melt-quenched amorphous InGaZnO₄ (quench rate 270 K/ps), In atom (neighbours O at 2.06, 2.15, 2.19, 2.20, 2.21 and 2.37 Å; nearest metal Ga at 3.09 Å; 3.48 Å from the defect) at interstitial H (charge 0; as H on metal; nearest metals Zn at 1.7 Å, Ga at 2.4 Å, Zn at 2.5 Å, Ga at 2.8 Å and In at 3.0 Å) by LAK on r2SCAN geometries (remark: a learned potential made the glass; the structure isn't a minimum in HSE06; this form is never the stable one in HSE06) -> s-orbital spin population in the atom's PAW sphere -0.002 electrons, np↑ − np↓ within the atomic PAW sphere -0.002 electrons, atomic d spin population ρd within the PAW radius 0.001 electrons